- orthorhombic Ga2AlB2P5 [Imm2, no. 44]: HSE calculated energy gap 1.1 eV
- rhombohedral Ga2SeS [R3m, no. 160]: PBEsol+D3 volume per atom 22 Å³ per atom
- orthorhombic Pb3Si5 [Pmm2, no. 25]: PET-MAD-S 1.6 (machine-learned potential) formation energy from the elements 0.3 eV/atom
- rhombohedral MgPb4Se2Te3 [R3m, no. 160]: r²SCAN lowest q = 0 optical phonon frequency ν_opt (minus sign if imaginary) 29.83 cm^-1